We ran MGGAC on a (10-10)-oriented Pt$_{3}$B$_{2}$ surface in R-3c (5.1-Å-thick slab) (remark: doubtful) and found that its density of states within about 0.2 eV of the Fermi level is 0.293 states/eV per atom.

When Cu substituting for Pt in WRhPtNi in I-4m2 (1 in 8) is calculated with r2SCAN meta-GGA, the lattice constant a is 3.790 Å, the lattice constant c is 7.571 Å, the mean distance from the doped site to its 12 nearest neighbours is 2.644 Å and the change in volume per atom is -0.752 %.

When a neutral Ti-site vacancy (15-fold site) in AlTi$_{3}$C in Cmcm (supercell size: 30 atoms, reference: pure elements) is calculated with DFT-LDA (remark: doubtful: it includes the strain energy of another functional's geometry), the defect formation energy is 4.70 eV.

We ran HISS on MgLaPd in P-62m and found that its density of states within about 0.2 eV of the Fermi level is 0.586 states/eV per atom.

When Ge$_{9}$C in R3m is calculated with PET-OMAD-S (machine-learned potential), the bulk modulus is 73 GPa.

We ran HSE06 hybrid DFT on a (11-20)-oriented Pb$_{2}$SrTe$_{3}$ surface in P-3m1 (9.2-Å-thick slab) and found that its mean distance to the nearest neighbour is 3.076 Å, its distance between the film's outermost nuclei is 7.226 Å and its shortest distance between two atoms is 3.019 Å.

When Cr substituting for Mn in Ga$_{4}$Mn in R-3m (1 of 6 replaced) is calculated with BEEF-vdW, the density of states within about 0.4 eV of the Fermi level is 0.352 states/eV per atom, the spin polarisation near the Fermi level is 2.37 %, the net spin moment of the cell is 0.684 μB and the largest spin moment on one atom is 1.056 μB.

When a (110)-oriented AgPd$_{2}$V surface in P4/mmm (9.8-Å-thick slab) is calculated with HSE06 hybrid DFT, the computed band gap is 0.00 eV.

When Mg substituting for Zn in Al$_{3}$ZnRu$_{2}$ in P4/mmm (1 of 4 replaced) is calculated with r2SCAN meta-GGA, the substitution energy is 0.39 eV.

We ran r2SCAN meta-GGA on a (001)-oriented CrBaS$_{2}$ surface in P4/nmm (9.0-Å-thick slab) and found that its computed band gap is 0.00 eV.

When Fe substituting for vanadium in V$_{2}$TiSi$_{6}$ in C222 (1 of 8 replaced) is calculated with r2SCAN meta-GGA, the substitution energy is 1.71 eV.

We ran rMGGAC on Ba substituting for Y in hexagonal YH$_{3}$O$_{3}$ in P6$_{3}$/m (1 of 4 replaced) and found that its net spin moment of the cell is 0.957 μB and its largest spin moment on one atom is 0.093 μB.

We ran HSE12s on a neutral W-on-Ru antisite (site 1 of 3) in WMo2Ru5 in Fmm2 (32-atom cell) and found that its density of states within about 0.4 eV of the Fermi level is 0.724 states/eV per atom.

We ran r²SCAN+D3(BJ) on WMo3S7Se in Cm and found that its lattice constant a is 25.50 Å, its lattice constant b is 3.185 Å and its lattice constant c is 5.515 Å.

We ran HSE06 hybrid DFT on a (100)-oriented CuHfSi$_{2}$ surface in P4/nmm (9.1-Å-thick slab) (remark: doubtful: it includes the strain energy of another functional's geometry) and found that its surface energy is 2.16 J/m2.

When Ca substituting for Ti in pseudobrookite-type TiAl$_{2}$O$_{5}$ (1 of 6 replaced) is calculated with r2SCAN meta-GGA, the substitution energy is 5.82 eV.